- Zn$_{2}$TeSe (Cm, no. 8), conduction-band electrons: HSE06+SOC Seebeck coefficient at 300 K (doping 1e+18 per cm³) -237 μV/K, Seebeck coefficient at 300 K (doping 1e+19 per cm³) -83 μV/K, Seebeck coefficient at 300 K (doping 1e+20 per cm³) -24 μV/K
- LiZn(SO$_{4}$)F (Pnma, no. 62): r2SCAN meta-GGA rms displacement along one axis at 298 K (Li) 0.139 Å, rms displacement along one axis at 298 K (Zn) 0.100 Å, rms displacement along one axis at 298 K (S) 0.084 Å, rms displacement along one axis at 298 K (O) 0.116 Å, rms displacement along one axis at 298 K (F) 0.102 Å
- WMoTe4 (Cmm2): r2SCAN+rVV10 and r2SCAN electron Frohlich coupling 0.070, electron polaron binding 2.0 meV, electron polaron mass 0.67 m_e, mean longitudinal polar phonon 29 meV
- CaF2 (Pnma): r2SCAN meta-GGA nearest neighbours (Ca–F) 2.29 Å
- marcasite-type RuAs2 (Pnnm): HSE06+SOC undoped Seebeck coefficient with scattering by density of states (600 K) 281 μV/K, undoped Seebeck coefficient with scattering by density of states (900 K) 21 μV/K
- Ca$_{2}$LaNbO$_{6}$ (Pc, no. 7), for T = 300 K: r2SCAN meta-GGA cubic forces at classical thermal displacements percent of harmonic 15, four phonon percent of heat carrying phonons scattering 19, tunnelling percent of conductivity 40
- AlSiSe (R-3m, no. 166): r2SCAN and r2SCAN+rVV10 static permittivity 8.6
- Bi$_{3}$FeO$_{7}$ (P2$_{1}$, no. 4), for T = 300 K: r2SCAN+U lattice thermal conductivity (a) 1.9 W/(m K), lattice thermal conductivity (b) 2.2 W/(m K), lattice thermal conductivity (c) 1.6 W/(m K)
- HgCd3S4 (P-43m): r2SCAN+rVV10 and r2SCAN (remark: signs depend on the cell's orientation) piezoelectric stress coefficient (e14) 0.43 C/m²
- Ni7Si (Fm-3m): r2SCAN meta-GGA (remark: without LO-TO splitting) top optical phonon 335 cm⁻¹
- Rb$_{2}$Se$_{2}$ (P-62m, no. 189), mobile holes (h⁺): r2SCAN+SOC (remark: The undoped crystal's own electrons and holes change the coefficient by 10 μV/K or more up to 10¹⁹ per cm³ at 900 K, and the second set's often at heavier doping and lower temperature too. Those values hang on the gap, and on giving electrons and holes the same relaxation time. r2SCAN usually makes a gap too narrow. HSE06 gives these bands a gap of 1.74 eV) Seebeck coefficient at 300 K (doping 1e+18 per cm³) 629 μV/K, Seebeck coefficient at 300 K (doping 1e+19 per cm³) 432 μV/K, Seebeck coefficient at 300 K (doping 1e+20 per cm³) 243 μV/K, Seebeck coefficient at 300 K (doping 1e+21 per cm³) 108 μV/K
- PtSnS (Pca2$_{1}$, no. 29): r2SCAN meta-GGA largest shear thickness coupling k2 0.2 %, largest clamped film e31f 0.33 C/m², largest harvesting figure 0.5 GPa